DFT results

DFT-r2SCAN predicts that LiScC [F-43m] has a bulk modulus B of 111 GPa.
DFT-r2SCAN predicts that CsSrRu2Rh2As4 [P-4m2] has a bulk modulus B of 65 GPa.
DFT-r2SCAN predicts that Li2Mg5Ga4Te12 [I-4] has a bulk modulus B of 33 GPa.
DFT-r2SCAN gives InIrO4 [Cmmm] a bulk modulus B of 206 GPa.
DFT-r2SCAN gives Ca3TeO6 [P2_1/c] a bulk modulus B of 126 GPa.
r²SCAN+rVV10 predicts that NaMgAl6Te10 [P1] has a bulk modulus B of 22 GPa.
DFT-r2SCAN gives SrMg2Ir [Cmcm] a bulk modulus B of 47 GPa.
DFT-r2SCAN predicts that MgCd2O3 [Immm] has a bulk modulus B of 150 GPa.
r²SCAN+U gives PtTi13O28 [C2] a bulk modulus B of 193 GPa.
r²SCAN+rVV10 predicts that RbNa2BiTe3 [P2_13] has a bulk modulus B of 17 GPa.
DFT-r2SCAN predicts that Cs3ErAs2 [Ia-3] has a bulk modulus B of 25 GPa.
DFT-r2SCAN gives Li2Sc2Zr5N8 [P3m1] a bulk modulus B of 201 GPa.
DFT-r2SCAN gives LuScAl [P4mm] a bulk modulus B of 64 GPa.
r²SCAN+rVV10 gives SnGe9 [I-4] a bulk modulus B of 70 GPa.
DFT-r2SCAN gives HoOF [Pnma] a bulk modulus B of 150 GPa.
DFT-r2SCAN gives Ho2W3O12 [R-3c] a bulk modulus B of 50 GPa.
When GaAs (F-43m) is measured, the bulk modulus is 75.3 GPa (298 K, adiabatic). DFT-r2SCAN predicts that GaAs [Pnnm] has a bulk modulus B of 69 GPa.
DFT-r2SCAN gives Ru3Pt2 [P6_3/mmc] a bulk modulus B of 301 GPa.
r²SCAN+rVV10 predicts that CsSn7Se8S6 [R-3] has a bulk modulus B of 18 GPa.
r²SCAN+rVV10 predicts that BaSi2O5 [Pnma] has a bulk modulus B of 60 GPa.
DFT-r2SCAN gives FePd6Pt4Cd [P4/mmm] a bulk modulus B of 197 GPa.
r²SCAN+rVV10 gives B4AsP3 [P6_3mc] a bulk modulus B of 165 GPa.
DFT-r2SCAN predicts that Zn2Ge3O8 [P4_332] has a bulk modulus B of 163 GPa.
DFT-r2SCAN gives ZnSc3N2 [P6_3/mmc] a bulk modulus B of 125 GPa.